Simulation summary

With r2SCAN+D3(BJ), we obtain for Sn3TaSSe7 (space group P3m1) (+1% biaxial strain in the (0001) plane) a lattice parameter a of 3.761 Å, a cell parameter along the c axis of 24.60 Å, a density ρ of 6.182 g/cc, a nearest-neighbor distance averaged over all atoms of 2.667 Å, a shortest Se nearest-neighbour distance of 2.644 Å and a longest Se–X distance (X = first-shell neighbor) of 2.695 Å.
Calculations on GaFe3Ge2 (space group P6/mmm) with LDA yield a magnetization M of 0.70 μ_B/atom.
With PBEsol, we obtain for Rb2SCl4Br2 (space group I4/mmm) an E_f of -1.06 eV per atom.
Calculations on Co3Ir3Ta2 (space group Pm) (on the lattice of Mo2Ir3Co3) with MS2 (remark: doubtful: the cells may be in different spin or electronic states, so their differences needn't come from the stated change) yield a mean density of states in a window of roughly ±0.2 eV centred on E_F of 0.575 states/eV per atom.
With LDA, we obtain for Sr3Al3Si2SbO14 (space group P321) (remark: doubtful: it includes the strain energy of another functional's geometry) an E_f of -3.16 eV per atom.
With HSE06, we obtain for ordered Ga0.375Al0.625As0.375Sb0.625 (space group R3m) a theoretical min. direct gap of 0.422 eV.
With PBEsol, we obtain for Fr2Bi3 (space group Fmmm) a lattice parameter a of 8.902 Å, a lattice parameter b of 12.61 Å, a cell parameter along the c axis of 16.18 Å, a density ρ of 7.847 g/cc and a nearest-neighbor distance averaged over all atoms of 3.407 Å.
With HSE06, we obtain for BeLiNaGeSe4 (space group I-4) (-1% uniaxial strain along [001]) a cell volume per atom of 23.0 Å³ per atom.
Calculations on Ga2Mn2Yb (space group I4/mmm) with PBEsol (remark: not the ground state; 4f moments left out) yield a magnetization M of 0.98 μ_B/atom.
With r2SCAN, we obtain for Y8Pd (space group P-62m) (-2.4% biaxial strain in the (0001) plane, other dimensions held) a nearest-neighbor distance averaged over all atoms of 3.142 Å, a shortest Y nearest-neighbour distance of 2.895 Å and a longest Y–X distance (X = first-shell neighbor) of 3.745 Å.
Calculations on non-modulated tetragonal GaNi2Fe with r2SCAN (remark: doubtful: it relaxed to a cell whose proportions differ from the given one's by over 8%) yield a mean density of states in a window of roughly ±0.2 eV centred on E_F of 0.882 states/eV per atom, an average electron speed at the Fermi level of 2.813 10⁵ m/s, a spin polarization near the Fermi level of -62.28 % and a largest single-site spin moment (m_max) of 3.097 μB.
With EAM (force field), we obtain for MgTi3 (space group Pm-3m) a lowest zone-center optical phonon frequency (negative if imaginary) of 178.5 cm^-1.
Calculations on TlK2As (space group Amm2) with r2SCAN yield a Hill-averaged shear modulus G_H of 8.47 GPa, a VRH Young's modulus of 21.88 GPa, a Hill-averaged Poisson ratio of 0.292, a speed of sound (longitudinal, polycrystalline) of 2.647 km s⁻¹, a polycrystalline transverse sound velocity of 1.435 km s⁻¹ and a Debye temperature derived from elastic moduli of 144.2 K.
With BEEF-vdW, we obtain for PtRu9 (space group P-6m2) a mean density of states in a window of roughly ±0.2 eV centred on E_F of 0.949 states/eV per atom.
Calculations on ordered Al0.5Ga0.5TaO4 (space group Cm) with HSE06 yield an average Al-site bond length (6 nearest neighbors) of 1.931 Å.
Calculations on CrCo3Sb4 (space group P-3m1) (spins 120° spiral) with PBEsol yield a magnetization M of 0.00 μ_B/atom.